{"compound": "Si→C substitution at the coincident-site-lattice interface of C54 TiSi2(001) and TiN(111) with Ti termination", "system": "substitutional on Si, 0.2 Å off the interface plane, area per solute 1.38 nm², surface cells matched 7:19, θ = 4.2°, ε(TiN) = -3.1% and -3.6%, a < b < c convention", "method": "r2SCAN", "remark": "not checked against measurements; an idealized interface, with no sites tried inside the TiN; may not be fully relaxed; the host has moments that may be an artifact; the interface was relaxed in a higher electronic state", "segregation energy from its most stable form, off the lattice sites beside an empty Si site, in bulk TiSi2 (negative if bound) [eV]": -1.78}